Calculated properties

DFT-PBEsol predicts that cubic In2MgCa in Fm-3m has a G_VRH of 21.03 GPa, an E_Hill of 54.01 GPa, an elastic stiffness c11 of 61.58 GPa, an elastic stiffness c12 of 31.72 GPa, an elastic stiffness c44 of 26.46 GPa and a Poisson's ratio from the Hill-averaged bulk and shear moduli of 0.284. DFT-PBEsol predicts that monoclinic HfLiCsBr4Cl2 in C2 has a Θ_D (elastic) of 113.5 K. DFT-r2SCAN gives trigonal Ir9Ti2Hf in P-3m1 a bulk modulus B_0 of 315 GPa. HSEsol predicts that cubic GaAuTi in F-43m has a calculated energy gap of 0.96 eV. DFT-r2SCAN predicts that tetragonal Al3Ti in I4/mmm (on the lattice of CrAl3) has a mean nearest-neighbour distance of 2.703 Å and an average Ti-site bond length (12 nearest neighbors) of 2.751 Å. DFT-r2SCAN predicts that tetragonal SnGa4Sb2Te in I-42m has a min. optical phonon freq. at Γ (imag. as negative) of 54.91 cm^-1. optB88-vdW predicts that orthorhombic RuTi2 in Cmcm has an electronic DOS in a window of about ±0.2 eV centered on the Fermi energy of 0.819 states/eV per atom. rev-vdW-DF2 gives rhombohedral Sn4Se7S in R3m a ΔH_f of -0.37 eV/atom.